When rhombohedral Zn2SbTi3O8 (R-3m) is calculated with DFT-HSE06, the energy of formation is -2.11 eV per atom. When hexagonal palladium monotelluride (P6_3mc) is calculated with MS2 (remark: doubtful: it relaxed to a cell whose proportions differ from the given one's by over 8%), the energy of formation is -0.13 eV per atom. Experimentally, PdTe (kotulskite, P63/mmc) has a formation enthalpy of -37.7 kJ/mol (298.15 K).